First-principles data

DFT-PBEsol predicts that a neutral Sb antisite on the P site (Sb_P) in hexagonal Ti4N2PSb (space group P-6m2, #187) (32-atom host supercell, chemical potentials taken from the elemental phases) has an E_f of 2.29 eV.

DFT-HSE06 predicts that the (100) face of tetragonal BaZn2AlSn (space group I4mm, #107) (thickness t = 11.5 Å) (remark: doubtful: it includes the strain energy of another functional's geometry) has a surface energy of 0.74 J m-2.

DFT-PBEsol predicts that LiNbO3-type MgTiO3 (space group R3c) has a calculated largest energy gap near the Fermi level of 3.475 eV and a calculated occupied-unoccupied gap of 3.475 eV. As measured, MgTiO3 (R-3) has a band gap of 3.7 eV (298 K).

DFT-PBEsol gives a 2D form of monoclinic TaSn2S6 (space group C2/m, #12) (1L nanosheet) a density of states within about 0.2 eV of the Fermi energy of 0.177 states/eV per atom.

DFT-PBEsol predicts that CoTi2Se4 (space group C2/m) has a magnetization M of 0.06 Bohr magnetons per atom.

DFT-HSE06 gives a neutral Ag-on-Au antisite in HfAuAg (space group P4/nmm) (24-atom cell) a density of states within about 0.4 eV of the Fermi energy of 0.342 states/eV per atom.

DFT-HSE06 predicts that a neutral Ni vacancy (V_Ni) (site 2 of 3) in rhombohedral PdNi3Se6 (space group R3, #146) (30 atoms per supercell) has a density of states within about 0.4 eV of the Fermi energy of 0.428 states/eV per atom.

DFT-PBEsol predicts that the (110) face of cubic NaCaP (space group F-43m, #216) (thickness t = 9.5 Å) has an ionization potential (IP) of 3.84 eV.

DFT-PBEsol gives the (10-10) face of hexagonal Mn2Ge (space group P-62m, #189) (thickness t = 22.3 Å) an average nearest-neighbour interatomic distance of 2.433 angstrom, a separation of the film's two opposite outermost atomic planes of 20.57 angstrom and a shortest interatomic distance of 2.354 angstrom.

mTASK predicts that the (111) face of cubic UN2 (uranium dinitride) (space group Fm-3m, #225) (thickness t = 12.1 Å) has an electron affinity of 3.90 eV.

DFT-PBEsol gives the (11-20) surface of LuScO2 (space group R-3m) (3.5 Å film) a surface energy of 1.08 J m-2.

DFT-r2SCAN gives a sheet of MnPt3O8 (space group R-3m) (2 layers) (remark: not the ground state) an ionization potential (IP) of 7.47 eV.